First-principles data

Crystal  System  Method  Remark  IAO atomic charge of gallium in the electronic ground state [e]
amorphous Al₂O₃/amorphous In₃GaZn₂O₈ heterostructure  Ga atom (bonded to 4 O at 1.83 to 1.87 Å; 2.6 Å from the defect's centre; 6.1 Å into the amorphous In3GaZn2O8 from the interface) at an O vacancy (charge 0; 6.8 Å into the amorphous In3GaZn2O8 from the interface) in a stack  hybrid DFT (HSE06)  one small model of the interface; includes a wider rearrangement of the stack; atoms move off their sites  1.03